{"formula": "AlCu", "sg": "R-3m", "case": "neutral vacancy on the Al sublattice, 32-atom cell, Al-rich growth conditions", "xc": "MACE-MPA-0 (machine-learned potential)", "formation energy [eV]": 0.84}